{"formula": "gas-phase reaction C6H5NH2 + Si(CH3)(OSiH3)3 → CH4 + Si(OSiH3)3(NHC6H5)", "case": "second reactant: a molecular model of a methyl; surface modeled: a low-k organosilicate", "xc": "ωB97M-V//ωB97X-D3(BJ)", "Eckart tunneling factor at the highest transition state (100 °C)": 7.9, "Eckart tunneling factor at the highest transition state (200 °C)": 2.9, "Eckart tunneling factor at the highest transition state (300 °C)": 2, "Eckart tunneling factor at the highest transition state (400 °C)": 1.6}
{"formula": "PH3 adsorbed on the clean Ta(110) surface", "case": "coverage 0.81 per nm², reacted: split into P (on Ta) and 3 × H (on Ta), 3 P-H bonds opened", "xc": "vdW-DF2", "remark": "the same calculation in r2SCAN+rVV10 missed its lab check", "reactive adsorption energy from the gas (negative if exothermic) [eV]": -3.98}
{"formula": "P in place of one Mo atom 0.1 Å below the Mo/Si-terminated tetragonal MoSi2(110) surface", "case": "P relaxes off the site", "xc": "rev-vdW-DF2", "remark": "this method missed its lab check on pure metals; metastable, as the impurity lies lower away from the site", "substitution energy (P taken from gaseous PH3 minus 3/2 H2, Mo returned to solid Mo) [eV]": 0.73, "segregation energy (from the like site 4.6 Å deep, negative if this site is favored) [eV]": -3.42}
{"formula": "substitutional S at a site 4.6 Å below the Ru(10-10) surface", "xc": "r²SCAN+rVV10 on rescaled rev-vdW-DF2 geometries", "remark": "the same calculation in rev-vdW-DF2 missed its lab check on pure metals", "substitution energy (S taken from gaseous H2S minus H2, Ru returned to solid Ru) [eV]": 2.11}